First-principles data

formula; symmetry; case; theory; remark; result
Hg5SeTe4; I-4m2; -; Stillinger-Weber (force field); -; volume 33 Å³/atom
Ni3AuO; Pm-3m; -; SOGGA; -; "Poisson's ratio (Hill average) 0.377; longitudinal speed of sound in a polycrystal 5.005 km/s; transverse speed of sound in a polycrystal 2.223 km/s; elastic Debye temperature 336.2 K"
Mg2SnCdSe4; C2/m; lattice fixed to that of Mg2SnZnSe4; MS1; -; calculated band gap 0.4 eV
VS2H; R3m; +3% [1-100] uniaxial strain, lateral dimensions fixed; r2SCAN+D3(BJ); doubtful; mean electron effective mass 1.65 m_e